Simulation summary

DFT-r2SCAN run on amorphous Ga-Zn-O with Ga:Zn = 5:1, Ga atom (bonded to 5 O; 3.78 Å from the defect) at an O vacancy (charge 0; the missing O was bonded to 3 Ga; nearest metals Ga at 1.4 Å, Ga at 1.6 Å, Ga at 2.6 Å, Ga at 3.3 Å and Ga at 3.3 Å) (remark: such values missed their lab check; a learned potential made the glass; includes a lasting rearrangement of the glass) finished: NQCC C_Q for Ga-71 = -8.7 MHz, quadrupolar asymmetry parameter η_Q = 0.76
DFT-HSE06 run on interstitial H near the interface of HfO2 on In-terminated InP(001), 4.5 Å into the InP from interface 2, the lower cation-terminated (001) face of InP against HfO2, bonded to 1 H at charge +1, bonded to 1 In at charge -1, Fermi level at the VBM of InP, against H2 molecules (remark: one site in one model; the defect moves or rebonds away from this site; its depth differs with its charge; not checked against measurements) finished: defect formation energy in charge state +1 = -1.64 eV